Within r2SCAN, a neutral Hg-on-Te antisite in Cd2HgSeTe2 (C2) (24-atom cell, from the pure elements) is found to have a formation energy of 1.52 eV.
A neutral V_{Al} center in Hf2Ga2Al (P4/mbm) (40-atom supercell, elemental reference states) was studied in HSE06 (remark: doubtful: it includes the strain energy of another functional's geometry), where its formation energy equals 1.99 eV.